[r²SCAN] Ti2V2C3 (C2/m, no. 12): surface energy of the most stable facet and termination in the C-rich limit = 2.13 J m-2, work function of the most stable termination of the lowest-energy surface in the C-rich limit = 4.14 eV
[r²SCAN] Ti3C2As (P63/mmc): surface energy of the most stable facet and termination in the C-rich limit = 0.88 J m-2, work function of the most stable termination of the lowest-energy surface in the C-rich limit = 5.60 eV
[r²SCAN] Ti2Ta2C3 (C2/m, no. 12), rich: C: surface energy of the most stable facet and termination in the C-rich limit = 2.08 J m-2, work function of the most stable termination of the lowest-energy surface in the C-rich limit = 3.98 eV
[r²SCAN] Nb2Cr2C3 (C2/m, no. 12): surface energy of the most stable facet and termination in the C-rich limit = 1.99 J m-2, work function of the most stable termination of the lowest-energy surface in the C-rich limit = 3.85 eV
[r²SCAN] Ti5NbC6 (C2/m): surface energy of the most stable facet and termination in the C-rich limit = 1.68 J m-2, work function of the most stable termination of the lowest-energy surface in the C-rich limit = 4.19 eV
[r²SCAN] V5SiC2 (I4/mcm, no. 140): surface energy of the most stable facet and termination in the C-rich limit = 3.01 J m-2
[r²SCAN] rock-salt ZrC (Fm-3m): surface energy of the most stable facet and termination in the C-rich limit = 1.71 J m-2, work function of the most stable termination of the lowest-energy surface in the C-rich limit = 4.04 eV
[r²SCAN] Ti3GaC2 MAX phase: surface energy of the most stable facet and termination in the C-rich limit = 1.32 J m-2, work function of the most stable termination of the lowest-energy surface in the C-rich limit = 4.53 eV
[r²SCAN] La3AlC3 (P21/c), rich: C: surface energy of the most stable facet and termination in the C-rich limit = 0.49 J m-2, work function of the most stable termination of the lowest-energy surface in the C-rich limit = 2.78 eV
[r²SCAN] Ti4WC5 (C2/m), rich: C: surface energy of the most stable facet and termination in the C-rich limit = 1.59 J m-2, work function of the most stable termination of the lowest-energy surface in the C-rich limit = 3.90 eV
[r²SCAN] Y3CBi (Pm-3m, no. 221), rich: C: surface energy of the most stable facet and termination in the C-rich limit = 0.43 J m-2